Compound, Symmetry, System, Method, Remark, Result, experimental value
Ge7C, P-43m, -, rSCAN, -, volume 20 Å3/atom, -
(100) δ-Ni3Sb surface, -, 6.4 Å film, DFT-PBE, doubtful, mean density of states in a window of roughly ±0.2 eV centred on EF 0.953 states/eV per atom, -
(10-10) 4H-ZnSe surface, -, 6.9 Å film, DFT-r2SCAN, -, surface energy 0.5 J/m², "ZnSe (F-43m): surface energy 0.6 J/m² ((110) face, fracture energy, fracture experiments)"
Ba2SnTiO6, "Amm2, no. 38", "N substitutional on O (N_O) (next to 1 Ti), 1 in 18", DFT-PBEsol, -, unit-cell parameter a 8.030 Å; cell parameter along the b axis 5.787 Å; c-axis length 5.801 Å; average distance from the impurity site to its closest neighbour 1.970 Å; atomic volume change ΔΩ/Ω0 0.405 %, -
wurtzite CdTe, -, "neutral Te vacancy (V_Te), 36-atom cell, Te-rich", r2SCAN+D3(BJ), doubtful: it includes the strain energy of another functional's geometry, ΔEf 2.9 eV, -
GeSi5N8, "I-4, no. 82", "neutral Li interstitial (Li_i), 28-atom cell", PBE+D3, -, calculated widest gap in the density of states around EF 2.899 eV; calculated HOMO-LUMO gap 0.000 eV, -
CaCdAsBr, P-6m2, "(11-20) surface, 4.8 Å film", DFT-PBEsol, -, E_vac − E_CBM 2.8 eV, -
Cr3CoS4Br4, -, two-dimensional structure, DFT-PBEsol, -, E_vac − E_CBM 5.7 eV, -